Calculated properties

HSE06 hybrid DFT gives B on C's site next to B on C's site in 3C-SiC (space group F-43m) (3C polytype, charge -1, spin 1/2, about C2v symmetry, nucleus: Si with 3 C at 1.89 to 1.91 Å and 1 B at 1.96 Å, 1.96 Å from the atom with the most spin, mean of 2 alike) (remark: the isotropic part lacks core polarization) a ²⁹Si a_iso of -58.6 MHz and a b(²⁹Si) (A∥ = a + 2b) of -12.2 MHz.
r2SCAN meta-GGA predicts that an O atom (bonded to 3 In; 2.80 Å from the defect) at interstitial H (charge -1; as a hydroxyl; nearest metals Zn at 2.3 Å, Zn at 2.4 Å, In at 2.6 Å, Ga at 2.6 Å and Ga at 2.7 Å) in amorphous In-Ga-Zn oxide (In:Ga:Zn = 2:3:1) (remark: not checked against measurements; a learned potential made the glass; metals trap two of the electrons, and in HSE06 such forms are almost never as stable as charge +1; includes a lasting rearrangement of the glass; without the cell's charged background, about 0.2 eV higher per unit of positive charge; with the core hole its sign may differ) has an O 1s BE shift (initial state only) vs. mean O BE of the defect-free film of -0.52 eV and a ΔEB(O 1s, initial state) with respect to the same site in the defect-free cell of -0.11 eV.
LAK on r2SCAN geometries predicts that an O atom (bonded to 1 In and 2 Ga at 1.84 to 2.09 Å) in amorphous In-Ga-O with In:Ga = 1:5 (quenched structure 6, no defects) (remark: such values missed their lab check; a learned potential made the glass) has a ¹⁷O quadrupole coupling constant (C_Q) of 5.44 MHz.
BEEF-vdW on rev-vdW-DF2 geometries predicts that an ordered monolayer of the phosphonic acid C12H24F3O3P (R-PO(OH)2 → RPO3H* + ½ H2, R = 12,12,12-trifluorododecyl) on clean Au(111) single-crystal surface (remark: not checked against measurements; without the herringbone reconstruction; a small difference, which magnifies errors) has an incremental reaction energy per added molecule (3.43 → 3.92 nm⁻², negative if exothermic) of -0.4 eV and an incremental reaction energy per added molecule (3.92 → 4.58 nm⁻², negative if exothermic) of -0.4 eV.
ωB97X-D3(BJ) predicts that the gas-phase ligand exchange Co(tmeda)Cl2 + SiH3N(CH3)2 → Co(N(CH3)2)(tmeda)Cl + SiH3Cl (tmeda: tetramethylethylenediamine) has a reaction entropy ΔSr (298 K, 1 bar) of -14.5 J/(mol K) and a change in zero-point energy on reaction of -3.7 kJ mol⁻¹.
r2SCAN meta-GGA gives a F–P defect pair (F_N–P_N) in wurtzite gallium nitride (space group P63mc, #186) (charge +2, Cs symmetry, local vibrational mode: the 2nd highest of 4, in a phonon gap) (remark: its lab check passed, but had no case like this; less sure, as it changed much in a smaller cell) a ¹⁴N → ¹⁵N isotope shift of the harmonic frequency for substitution at a nearby N atom of -6.0 1/cm.
RPBE//rev-vdW-DF2 gives the reaction CH3OH* + F* → CH3O* + HF* on Ru(0001) precovered with 11.8 F per nm² (1.02 nm² cell) (remark: not checked against measurements; an adsorbed state may be short-lived) a ΔE_rxn (species adsorbed separately) of 0.07 eV.
B2GP-PLYP-D3(BJ)//ωB97X-D3(BJ) predicts that the gas-phase dissociative electron attachment e⁻ + Mg(OH)(hfac) → Mg(hfac) + OH⁻ (hfac: hexafluoroacetylacetonato) (remark: not checked against measurements) has a thermodynamic energy threshold E_thr at 0 K of 3.06 eV.
PBEsol on HSE06 geometries gives a Ge–Ge defect pair (Ge_Al–Ge_Al) in sapphire (aluminum oxide) (charge +1, spin 1/2, about C3 symmetry, nucleus: Al with 6 O at 1.83 to 2.00 Å, 3.4 Å from the atom with the most spin, mean of 3 alike) (remark: this charge is never the stable one) a spin density integrated over the atom's Voronoi cell of 0.003 electrons.
RPBE + harmonic transition-state theory on rescaled rev-vdW-DF2 geometries and vibrations gives subsurface N migration toward the (100) surface of Rh (N adlayer at 5.2 at./nm² (3 at./cell), only the most weakly held atom starting below the surface, from its energetically preferred site within a depth of 2.15 Å to its preferred surface site) (remark: not checked against measurements) a decimal logarithm of the rate constant k in reciprocal seconds at 200 °C of 12.0, a decimal logarithm of the rate constant k in reciprocal seconds at 300 °C of 12.2 and a decimal logarithm of the rate constant k in reciprocal seconds at 400 °C of 12.4.
HSE06 on r2SCAN+rVV10 geometries predicts that HfO2, tetragonal, S.G. P42/nmc, cation sites 6.25% Mg and 12.5% Nb (zero external stress, random alloy modelled by one Hf26Nb4Mg2O64 SQS) (remark: not checked against measurements; the tetragonal cell is distorted, and is tetragonal only on average) has a highest occupied level relative to that of the polar Pca2_1 phase, aligned at the anions of -0.26 eV and a conduction band minimum relative to that of the polar Pca21 phase (aligned at the anions) of -0.11 eV.
rev-vdW-DF2 gives the reaction CoCp(CO)2(g) + 1/2 CH3CH2OH(g) → Co(s) + CpH(g) + 1/2 CH3CHO(g) + 2 CO(g) (remark: this method missed its lab check, putting depositions too far uphill) a ΔEel for the reaction of 2.19 eV, a ΔrG at 200 °C, pi = 1 bar for every gas of 0.58 eV, a ΔrG at 300 °C, pi = 1 bar for every gas of 0.28 eV and a ΔrG at 400 °C, pi = 1 bar for every gas of -0.01 eV.